Computed values

compound & space group & functional & formation enthalpy [eV/atom] & measured \\
\hline
O12 Sc6 W1 & R$\bar{3}$ & DFT (r2SCAN) & -3.57 & formation enthalpy -6577.2 kJ/mol \\